Computed values

[PBEsol] Cd2BiSbGa2S8 (space group C2) (remark: doubtful: the cell and its end members may not have kept one structure): energy of mixing from CdBiGaS4 and CdSbGaS4 in the I-4 structure = 0.344 meV/atom